Simulation summary

1. amorphous InGaZnO₄, Zn atom (neighbours O at 1.96, 1.97, 2.01 and 2.17 Å; nearest metal Ga at 2.99 Å; 2.08 Å from the defect) at an O vacancy (charge +1; the missing O was bonded to 1 In, 1 Ga and 2 Zn; nearest metals Ga at 1.8 Å, Zn at 2.1 Å, Zn at 2.1 Å, In at 2.7 Å and In at 3.2 Å): HSE06 on r²SCAN geometries (remark: not checked against measurements; a learned potential made the glass; the isotropic part lacks core polarization; this form is never the stable one in HSE06) ⁶⁷Zn Fermi contact coupling constant 74.2 MHz, principal value of A(⁶⁷Zn) with the smallest magnitude 69.4 MHz, ⁶⁷Zn hyperfine tensor eigenvalue of second-largest magnitude 72.3 MHz, ⁶⁷Zn hyperfine coupling Azz (largest-magnitude principal value) 80.8 MHz
2. amorphous Ga-Zn-O with Ga:Zn = 1:5, Zn atom (neighbours O at 1.95, 2.00, 2.01 and 2.02 Å; nearest metal Ga at 2.84 Å; 4.79 Å from the defect) at an O vacancy (charge +1; the missing O was bonded to 1 Ga and 2 Zn; nearest metals Ga at 1.7 Å, Zn at 1.9 Å, Zn at 2.3 Å, Zn at 3.3 Å and Zn at 3.6 Å): HSE06 on r²SCAN geometries (remark: not checked against measurements; a learned potential made the glass; the structure isn't a minimum in HSE06; the isotropic part lacks core polarization; this form is never the stable one in HSE06) ⁶⁷Zn Fermi contact coupling constant 9.5 MHz, principal value of A(⁶⁷Zn) with the smallest magnitude 8.8 MHz, ⁶⁷Zn hyperfine tensor eigenvalue of second-largest magnitude 8.9 MHz, ⁶⁷Zn hyperfine coupling Azz (largest-magnitude principal value) 10.9 MHz